First-principles data

We ran r²SCAN+rVV10 on C17H16AgClN2 (space group P-1) and found that its conduction-band effective mass is 1.80 m_0. We ran DFT (r2SCAN) on K2PuO4 (space group #139) and found that its conduction-band effective mass is 3.70 m_0.